{"formula": "Ta2LiAgS6", "sg": "Cmmm", "xc": "PET-OMAD-S (machine-learned potential)", "V/N [Å^3/atom]": 19.7}
{"formula": "Ti2HfN3", "sg": "P-3m1", "case": "-1% uniaxial strain along [0001]", "xc": "PET-OMat-S (machine-learned potential)", "V/N [Å^3/atom]": 10.3}
{"formula": "Pb2ZrTiO6", "sg": "Fm-3m", "xc": "r2SCAN meta-GGA", "V/N [Å^3/atom]": 13.2}
{"formula": "ZnMg2Se2S", "sg": "Cmc21", "xc": "DFT (PBEsol)", "V/N [Å^3/atom]": 23.6}